Simulation summary

formula	case	functional	remark	lower limit of log10 of the uptake rate on TiN(100) over that on SiO2 at 350 °C	upper limit of log10 of the uptake rate on TiN(100) over that on SiO2 at 350 °C
bare TiN(100) vs. a-SiO2, σ(OH) = 4.1 nm⁻²	initial uptake of (benzene)(1,3-cyclohexadiene)ruthenium after the inhibitor bis(dimethylamino)dimethylsilane (100 Pa; a layer with a one-molecule gap in each cell wherever it stays), precursor at 10 Pa	transition-state theory on r2SCAN+rVV10 (no better than guessing on published processes)	this method missed its lab check on sticking probabilities; first steps on ideal surfaces, not a film's selectivity; one patch of a glass that a learned potential made; the limits are for a further step that takes 1 s or no time; the slab has a lower form; this approach missed its lab check on selectivity; uptake on SiO2 is rough; uptake on TiN(100) is rough	14.8	17.4